Simulation summary

Ru$_3$Co$_2$Ni [P3m1, No. 156] was studied in HSE06 (remark: doubtful: it includes the strain energy of another functional's geometry), where its formation energy per atom equals 0.04 eV/atom.
Be substituting for Pt in L12 TiPt3 [Pm-3m] (1 in 24) was studied in HSE12s, where its electronic density of states near the Fermi level (within about 0.4 eV) equals 0.569 states/eV per atom.
a rhombohedral InGaAl3Sb5(11-20) slab [R3m, rhombohedral] (4.4 Å thick) was studied in HISS, where its VBM depth below vacuum equals 5.63 eV.
Within HSE06, Al substituting for Ge in a sheet of SnGeTe3 (1 in 6) (remark: doubtful: the average over energy may be far from the value at the Fermi level itself, and can even change the other way) is found to have an electronic density of states near the Fermi level (within about 0.4 eV) of 0.333 states/eV per atom.
Mg$_5$ZnSc$_3$As$_6$ [R3, No. 146] was studied in r2SCAN, where its formation energy per atom equals -0.87 eV/atom.
The $\mathrm{Mn_{Al}}$ defect in beta1-Cu$_3$Al [Fm$\bar{3}$m, No. 225] (1 in 8) was studied in r2SCAN, where its electronic density of states near the Fermi level (within about 0.4 eV) equals 0.275 states/eV per atom, its spin polarisation of the electronic states near the Fermi level equals -5.43 %, its net spin magnetic moment per cell equals 4.399 μ_B and its maximum spin magnetic moment on a single atom equals 4.100 μ_B.
Within optB88-vdW, Sc substituting for V in B2 VRu [Pm-3m] (1 in 16) (remark: doubtful: it includes the strain energy of another functional's geometry) is found to have a ΔE$_{sub}$ of -0.99 eV.
Within HSE06, the $\mathrm{Pb_{Ti}}$ defect in Ti$_2$VO$_5$ [C2/c, No. 15] (1 in 8) (remark: doubtful: it includes the strain energy of another functional's geometry) is found to have a ΔE$_{sub}$ of 6.14 eV.
Cs$_2$ZnCl$_5$ [P4/mmm, No. 123] was studied in PBEsol, where its cell volume per atom equals 30.7 Å3/atom.
Within MS-B86bl, the $\mathrm{V_{O}}^{0}$ defect (2-fold site) in Al$_3$PO$_7$ [R3m, No. 160] (33-atom cell, from the pure elements) is found to have a ΔE$_f$ of 4.43 eV.
The $\mathrm{Ba_{Sr}}^{0}$ defect in Ba$_3$Sr$_2$Al$_5$Sn [P$\bar{6}$m2, No. 187] (33-atom cell) was studied in r²SCAN+SOC, where its electronic density of states near the Fermi level (within about 0.4 eV) equals 0.404 states/eV per atom.
the TiCo$_2$P$_2$(11$\bar{2}$0) surface [P$\bar{3}$m1, No. 164] (3.6 Å film) was studied in PBEsol+SOC (remark: doubtful: the result may owe much to the strain of another method's geometry), where its maximum spin magnetic moment on a single atom equals 1.057 μ_B.
the LaNb$_2$Al$_4$(100) surface [I4/mmm, No. 139] (3.5 Å film) was studied in HSE03 (remark: doubtful: it includes the strain energy of another functional's geometry), where its surface energy per unit area equals 1.79 J/m2.
Cs$_8$Ag$_3$AuBi$_4$ [C2/m, No. 12] was studied in PBEsol+D3, where its ΔE$_{mix}$ vs. Cmcm Cs$_2$AuBi and Cmcm Cs$_2$AgBi equals 0.540 meV per atom.
Within LDA, the $\mathrm{Sb_{Zn}}$ defect in chalcopyrite zinc silicon phosphide [I$\bar{4}$2d, No. 122] (1 in 10) (remark: doubtful: it includes the strain energy of another functional's geometry) is found to have a ΔE$_{sub}$ of 3.40 eV.
Rh$_4$NiPdZn$_6$ [I4/mmm, No. 139] was studied in PBEsol, where its cell volume per atom equals 13.0 Å3/atom.
Zr3Ir2PdAl3 [P-62m] was studied in HSE06, where its electronic density of states near the Fermi level (within about 0.2 eV) equals 0.328 states/eV per atom.
The $\mathrm{Ru_{Fe}}$ defect in NbFeB$_4$ [P6/mmm, No. 191] (1 in 4) was studied in r2SCAN, where its electronic density of states near the Fermi level (within about 0.4 eV) equals 0.336 states/eV per atom.
Within WC, the (110) surface of Ni2GaSi [P4/mmm] (5.9 Å film) (remark: doubtful: it includes the strain energy of another functional's geometry) is found to have a surface energy per unit area of 1.29 J/m2.
The $\mathrm{Sb_{B}}^{0}$ defect in GaBPSb [P3m1, No. 156] (36-atom cell, from the pure elements) was studied in PBEsol+D3 (remark: doubtful: it includes the strain energy of another functional's geometry), where its ΔE$_f$ equals 2.58 eV.
Within r²SCAN+D3(BJ), the $\mathrm{Br_{Se}}$ defect (site 1 of 2) in YCu$_2$BiO$_2$Se$_2$ [P4mm, No. 99] (1 in 8) (remark: doubtful: the cell, or its vacuum, may be too small for this result) is found to have a ΔE$_{sub}$ of 0.93 eV.
NaBaNb$_2$O$_6$ [Cmmm, No. 65] was studied in r2SCAN, where its lattice parameter a equals 8.051 Å, its lattice constant b equals 8.051 Å and its c-axis length equals 4.038 Å.
Within r2SCAN, Co substituting for Ni in Pt7Ni [Fm-3m] (1 in 4) is found to have a ΔE$_{sub}$ of -0.38 eV.
the V$_3$C(110) surface [Cmcm, No. 63] (8.4 Å film) was studied in optPBE-vdW, where its WF equals 3.97 eV.
Within PBEsol, AgRh$_3$NiPt$_4$ [Fmm2, No. 42] is found to have a formation energy per atom of 0.07 eV/atom.
Within optB88-vdW, the PdAg(11$\bar{2}$0) surface [P$\bar{6}$m2, No. 187] (8.4 Å film) is found to have a WF of 4.86 eV.
Within BEEF-vdW, the $\mathrm{H_{i}}^{0}$ defect in LaPdIn$_4$Ga$_2$ [P4/mmm, No. 123] (32-atom cell, from the pure elements) (remark: doubtful: it includes the strain energy of another functional's geometry) is found to have a ΔE$_f$ of 0.82 eV.
the Co$_3$PdNi$_2$(101) surface [P4/mmm, No. 123] (7.3 Å film) was studied in HSE06, where its electronic density of states near the Fermi level (within about 0.2 eV) equals 0.318 states/eV per atom, its spin polarisation of the electronic states near the Fermi level equals -31.25 % and its maximum spin magnetic moment on a single atom equals 2.241 μ_B.
Within r2SCAN, the Ti$_2$VSi$_2$Ge(100) surface [Cmmm, No. 65] (10.6 Å film) is found to have a nearest-neighbor distance averaged over all atoms of 2.517 Å, a separation of the film's two opposite outermost atomic planes of 9.645 Å and a separation of the closest pair of atoms of 2.400 Å.
the CuMnBiSe$_3$(001) surface [P2$_1$/m, No. 11] (16.5 Å film) was studied in PBEsol (remark: not the ground state), where its theoretical band gap equals 0.00 eV.
Within r2SCAN, Ti$_4$CrN$_4$ [I4/m, No. 87] is found to have a lattice parameter a of 6.592 Å, a c-axis length of 4.239 Å, a density of 5.400 g/cm^3, a nearest-neighbor distance averaged over all atoms of 2.016 Å and an average distance from Ti to its 5 nearest neighbors of 2.088 Å.
Within PBEsol, TaW [P$\bar{1}$, No. 2] is found to have a theoretical band gap of 0.00 eV.